Computed values

transition-state theory on ωB97M-V//r2SCAN+rVV10 run on a-Si3N4 with 4.3 NH2/nm² and 4.3 NH/nm², reaction EtOH → OEt* + H* (by O-H scission, opening one of the surface's Si-N bonds; EtOH = ethanol), surface cell area 1.16 nm², p = 10 Pa (remark: r2SCAN+rVV10 missed its lab check on sticking probabilities; its edge-sharing tetrahedra may be unusually reactive; one patch of a glass that a learned potential made; the slab has a lower form) finished: kB T² d ln k/dT for the reaction from the adsorbed state at 250 °C = 1.31 eV, log10 of the forward rate constant from the adsorbed state (s⁻¹) at 250 °C = -0.8, log10(k_−1/s⁻¹) for the reverse step at 250 °C = -2.0, log10 of the forward turnover frequency in s⁻¹ at 250 °C, neglecting the reverse reaction = -5.8